Calculated properties

## Sc5Ag4Al (space group P4/mmm), +1.5% biaxial strain in the (100) plane, other dimensions held
PET-OMat-S (machine-learned potential) results
elastic strain energy: 4.396 meV atom⁻¹
average in-plane stress (tensile positive): 2.259 GPa

## BiNbO4 (space group C2/c), -1.5% biaxial strain in the (010) plane
r2SCAN results
elastic strain energy: 5.958 meV atom⁻¹
average in-plane stress (tensile positive): -4.643 GPa

## rhombohedral Ca2AuO2Cl (space group No. 166), +1% (0001) biaxial strain
MS0 results
elastic strain energy: 1.334 meV atom⁻¹
average in-plane stress (tensile positive): 1.228 GPa

## monoclinic Cu2HgSiSeS2Te (space group No. 8), +2% uniaxial deformation along [001]
PBEsol results
elastic strain energy: 1.692 meV atom⁻¹
tension-positive uniaxial stress: 1.269 GPa

## orthorhombic RbHg2ScTe4 (space group No. 23), +0.75% shear deformation between [010] and [100]
MACE-MPA-0 (machine-learned potential) results
elastic strain energy: 0.065 meV atom⁻¹
tangential stress: 0.065 GPa

## tetragonal Ga2SiSe (space group No. 122), +3% shear deformation between [100] and [001]
MACE-MPA-0+D3(BJ) (machine-learned potential) results
elastic strain energy: 1.804 meV atom⁻¹
tangential stress: 0.847 GPa

## cubic Cr3Ni (space group No. 223), -1% (001) biaxial strain
PET-OMat-S (machine-learned potential) results
elastic strain energy: 3.152 meV atom⁻¹
average in-plane stress (tensile positive): -4.499 GPa

## tetragonal TiNi4Al5 (space group No. 123), -1% (001) biaxial strain
MEAM (force field) results
remark: doubtful: it relaxed to a cell whose proportions differ from the given one's by over 8%
elastic strain energy: 0.982 meV atom⁻¹
average in-plane stress (tensile positive): -1.104 GPa

## Sn4SSe3 (space group C2/m), -2.4% uniaxial strain along [001]
SCAN results
elastic strain energy: 3.047 meV atom⁻¹
tension-positive uniaxial stress: -1.417 GPa

## monoclinic palladium diselenide (PdSe2) (space group No. 14), -1% (010) biaxial strain
rVV10 results
elastic strain energy: 1.511 meV atom⁻¹
average in-plane stress (tensile positive): -1.059 GPa

## D019 Fe3Ge, -1.2% (0001) biaxial strain
SevenNet-0 (machine-learned potential) results
elastic strain energy: 2.968 meV atom⁻¹
average in-plane stress (tensile positive): -3.473 GPa

## orthorhombic silicon monosulfide (SiS) (space group No. 36), +0.75% uniaxial deformation along [100]
HSE06+D3(BJ) results
elastic strain energy: 0.694 meV atom⁻¹
tension-positive uniaxial stress: 1.336 GPa

## perovskite KNiF3 (space group Pm-3m), -1.5% biaxial strain in the (001) plane
SevenNet-l3i5 (machine-learned potential) results
elastic strain energy: 3.083 meV atom⁻¹
average in-plane stress (tensile positive): -2.514 GPa

## CrWN2 (space group Pmm2), +1.6% biaxial strain in the (001) plane, other dimensions held
MACE-MPA-0 (machine-learned potential) results
elastic strain energy: 11.19 meV atom⁻¹
average in-plane stress (tensile positive): 11.78 GPa

## rhombohedral TcCuF6 (space group No. 148), ε_biax = +1.5% in the (0001) plane, all other strains zero
PBEsol results
elastic strain energy: 0.149 meV atom⁻¹
average in-plane stress (tensile positive): 0.821 GPa

## triclinic Cr3Se4 (space group No. 2), +1.5% (001) biaxial strain
PET-OMat-S (machine-learned potential) results
remark: doubtful
elastic strain energy: 2.915 meV atom⁻¹
average in-plane stress (tensile positive): 1.532 GPa